Calculated properties

formula & system & functional & remark & distance from the As atom to its nearest neighbour, S (charge +1) [Å] & displacement of the As atom from the lattice site (charge +1) [Å] \\
\hline
hawleyite (CdS) & As$_{S}$ center & DFT-r2SCAN & this charge state isn't settled & 2.36 & 0.71 \\